First-principles data

Task: estimate the HSE06 hybrid DFT result for C9H16N2O3 (P-1).
Answer: calculated smallest direct band-gap energy Eg,dir 5.44 eV and calculated fundamental gap including spin–orbit effects 5.35 eV

Q: What does GW (G0W0@r2SCAN) give for Bi4GeSe7 (P-3m1)?
A: The calculated smallest direct band-gap energy Eg,dir is 0.89 eV, the quasiparticle residue at the top of the valence band is 0.76, the quasiparticle renormalization factor Z at the CBM is 0.78, the calculated fundamental gap including spin–orbit effects is 0.33 eV and the calculated min. direct gap (incl. SOC) is 0.33 eV.